First-principles data

- amorphous Al0.76Hf0.24O1.62: r2SCAN+rVV10 (remark: a learned potential made the glass) c_v (harmonic, 500 K) 0.621 J/g·K, c_v (harmonic, 600 K) 0.651 J/g·K
- amorphous aluminum barium hafnium silicon oxynitride (Ba/(Al+Ba+Hf+Si) = 0.14, Hf/(Al+Ba+Hf+Si) = 0.14, Si/(Al+Ba+Hf+Si) = 0.13, N/(N+O) = 0.48): r²SCAN (remark: a learned potential made the glass) ε_s 12.117
- amorphous Hf0.76Si0.24O2: r2SCAN+rVV10 (remark: a learned potential made the glass) κ_min (Cahill-Pohl, 300 K) 0.91 W m-1 K-1, κ_min (Cahill-Pohl, high-T limit) 1.0 W m-1 K-1, longitudinal wave velocity 4.78 km/s, shear wave velocity 2.51 km/s
- amorphous Al0.53Zr0.47O1.735: r2SCAN+rVV10 (remark: a learned potential made the glass; this method failed its lab check; its conductivities tend to be low) Allen-Feldman thermal conductivity at 300 K 1.17 W m-1 K-1, 300 K thermal diffusivity 0.455 mm²/s
- amorphous Si–C (38 at.% Si and 62 at.% C, ρ = 2.567 g/cm³): r2SCAN+rVV10 (remark: a learned potential made the glass) Young's modulus of elasticity 235.894 GPa, average distance between bonded atoms 1.825 Å, formation energy per atom (E_form) 0.393 eV per atom, pressure P -4.815 GPa
- amorphous Zn65Ga35 oxide: r2SCAN+rVV10 (remark: a learned potential made the glass; this method failed its lab check; its conductivities tend to be low) κ_AF(600 K) 0.870 W m-1 K-1
- amorphous Al70Si22Ti8 oxide: r2SCAN+rVV10 (remark: a learned potential made the glass) c_v (harmonic, 100 K) 0.231 J/g·K, c_v (harmonic, 150 K) 0.397 J/g·K, c_v (harmonic, 200 K) 0.543 J/g·K, c_v (harmonic, 250 K) 0.663 J/g·K, c_v (harmonic, 300 K) 0.760 J/g·K, c_v (harmonic, 400 K) 0.897 J/g·K
- amorphous Hf–Si–O (16.7 at.% Hf, 16.7 at.% Si and 66.7 at.% O), substitutional F impurity at the O site, ⟨…⟩ over sites: HSE06 (remark: this method missed its lab check; a learned potential made the glass) ε_vert(0→+1) − E_VBM 3.08 eV, vertical (Franck–Condon) 0 → +1 transition level below the CBM 2.88 eV, ε_vert(-1→0) − E_VBM 2.77 eV, vertical (Franck–Condon) -1 → 0 transition level below the CBM 3.20 eV